DFT-LDA predicts that a parallel bilayer of MoSi2N4 sliding from AbBcBbA BcCaCcB to AbBcBbA CaAbAaC stacking (under a vertical pressure of 1 GPa, sites lettered from the bottom, anions in capitals) (remark: not checked against measurements) has an energy of a shear domain wall (Frenkel-Kontorova model) of 1.700 eV/nm, an energy of a tensile domain wall (Frenkel-Kontorova model) of 2.877 eV/nm and a width of a tensile domain wall (Frenkel-Kontorova model) of 11.11 nm.
DFT-LDA predicts that the AbbA BccB-to-AbbA CaaC sliding path of the S-Ga-Ga-Se-Se-Ga-Ga-S (bottom to top) Ga2SSe bilayer of GaSe-type layers (anion positions in capital letters, lowest atomic plane first) (remark: not checked against measurements) has an energy of a shear domain wall (Frenkel-Kontorova model) of 0.676 eV/nm, an energy of a tensile domain wall (Frenkel-Kontorova model) of 1.095 eV/nm and a width of a tensile domain wall (Frenkel-Kontorova model) of 7.28 nm.
rev-vdW-DF2 predicts that an antiparallel bilayer of CdI2 sliding from AbC AcB to AbC BaC stacking (sites lettered from the bottom, anions in capitals) (remark: not checked against measurements; sensitive to the choice of valence shells) has an energy of a shear domain wall (Frenkel-Kontorova model) of 0.414 eV/nm, an energy of a tensile domain wall (Frenkel-Kontorova model) of 0.713 eV/nm and a width of a tensile domain wall (Frenkel-Kontorova model) of 4.79 nm.
rev-vdW-DF2 gives a bilayer of MoSSe (Se-Mo-S from the bottom) on MoSSe (S-Mo-Se from the bottom) sliding from AbA BcB to AbA CaC stacking (under a vertical pressure of 8 GPa, sites lettered from the bottom, anions in capitals) (remark: not checked against measurements; sensitive to the choice of valence shells) an energy of a shear domain wall (Frenkel-Kontorova model) of 1.797 eV/nm, an energy of a tensile domain wall (Frenkel-Kontorova model) of 2.884 eV/nm and a width of a tensile domain wall (Frenkel-Kontorova model) of 3.14 nm.
DFT-LDA gives a bilayer of H-WSTe (Te-W-S from the bottom) on H-WSTe (S-W-Te from the bottom) sliding from AbA BcB to AbA CaC stacking (anion positions in capital letters, lowest atomic plane first) (remark: not checked against measurements) an energy of a shear domain wall (Frenkel-Kontorova model) of 0.969 eV/nm, an energy of a tensile domain wall (Frenkel-Kontorova model) of 1.500 eV/nm and a width of a tensile domain wall (Frenkel-Kontorova model) of 6.57 nm.
rev-vdW-DF2 predicts that a bilayer of α-In2Se3-type In2S3 (fourfold side up) on α-In2Se3-type In2S3 (fourfold side down) sliding from AbBcA BaCcB to AbBcA CbAaC stacking (1 GPa pressure applied perpendicular to the layers, first letter is the lowest site, anion sites in capitals) (remark: not checked against measurements; a layer's own planes slip at some shifts, so it may keep its form only by symmetry) has an energy of a shear domain wall (Frenkel-Kontorova model) of 0.875 eV/nm, an energy of a tensile domain wall (Frenkel-Kontorova model) of 1.544 eV/nm and a width of a tensile domain wall (Frenkel-Kontorova model) of 4.87 nm.